CsKTl2O2 [P-1, No. 2] / r²SCAN0 (remark: doubtful: it includes the strain energy of another functional's geometry) / mixing enthalpy with respect to C2/m KTlO and C2/m CsTlO: 14.88 meV atom⁻¹